Calculated properties

Compound & Space group & System & Functional & Remark & Result & expt. \\
\hline
B2 TiRu & Pm-3m & - & GGA-PBEsol & - & reflectance (589 nm) 59.11 %; imaginary part of the refractive index at 589 nm 3.567; refractive index at 193 nm 0.864 & - \\
V3B2 & P4/mbm & - & SCAN & - & reflectance (589 nm) 53.78 %; refractive index at 589 nm 3.606; imaginary part of the refractive index at 589 nm 3.161; refractive index at 193 nm 1.919; imaginary part of the refractive index at 193 nm 2.531 & - \\
Ti$_{3}$Rh$_{2}$Cu$_{2}$Al & #25 & (001) biaxial strain, ε = +0.8% & GGA-PBEsol & - & reflectance (589 nm) 54.42 %; refractive index at 589 nm 3.087; imaginary part of the refractive index at 589 nm 3.223; refractive index at 193 nm 1.294; imaginary part of the refractive index at 193 nm 2.063 & - \\
CuSn$_{2}$Zn$_{3}$O$_{6}$ & #99 & - & r2SCAN+D3(BJ) & doubtful: a missing or small moment may come from starting with too little spin, or none & reflectance (589 nm) 17.96 %; refractive index at 589 nm 2.441; imaginary part of the refractive index at 589 nm 0.249; refractive index at 193 nm 1.882; imaginary part of the refractive index at 193 nm 0.889 & - \\
hexagonal Cd2WNbN4 & P-6m2 & at 7.5 gigapascals & r²SCAN & - & reflectance (589 nm) 33.22 %; refractive index at 589 nm 3.484; imaginary part of the refractive index at 589 nm 0.872; refractive index at 193 nm 2.893; imaginary part of the refractive index at 193 nm 2.296 & - \\
orthorhombic germanium(II) telluride & - & under 4 GPa & r2SCAN+rVV10 & doubtful: the k-mesh, or the interpolation on it, may be too coarse & reflectance (589 nm) 77.19 %; refractive index at 589 nm 3.465; imaginary part of the refractive index at 589 nm 6.389 & GeTe (R3m) at ambient pressure: refractive index = 6 (polycrystal, 298 K, zero-frequency limit, electronic part only) \\
ZrTaNb & #156 & - & TPSS & - & reflectance (589 nm) 53.99 %; refractive index at 589 nm 2.233; imaginary part of the refractive index at 589 nm 2.993; refractive index at 193 nm 0.844; imaginary part of the refractive index at 193 nm 2.669 & - \\
MgHg$_{5}$SeTe$_{5}$ & #156 & uniaxial [1$\bar{1}$00] strain of -2.25% & GGA-PBEsol & doubtful: the k-mesh, or the interpolation on it, may be too coarse & reflectance (589 nm) 37.54 %; refractive index at 589 nm 3.252; imaginary part of the refractive index at 589 nm 1.657 & - \\
LaNi2AsN & Cmcm & - & r²SCAN & - & reflectance (589 nm) 45.18 %; refractive index at 589 nm 2.393; imaginary part of the refractive index at 589 nm 2.439; refractive index at 193 nm 2.092; imaginary part of the refractive index at 193 nm 1.343 & - \\
Ta$_{3}$Cu$_{5}$ & #65 & with the lattice vectors of Ta$_{3}$Co$_{5}$ & GGA-PBEsol & - & reflectance (589 nm) 57.72 %; refractive index at 589 nm 2.616; imaginary part of the refractive index at 589 nm 3.417; refractive index at 193 nm 1.902; imaginary part of the refractive index at 193 nm 2.353 & - \\
TaCo2Al5 & I4/mmm & at 6 GPa & TM & - & reflectance (589 nm) 56.09 %; refractive index at 589 nm 3.830; imaginary part of the refractive index at 589 nm 3.400; refractive index at 193 nm 1.739; imaginary part of the refractive index at 193 nm 2.683 & - \\
ScB$_{3}$N$_{4}$ & #215 & P$\bar{4}$3m-ordered & HSE06+BSE & - & reflectance (589 nm) 17.99 %; refractive index at 589 nm 2.473 & - \\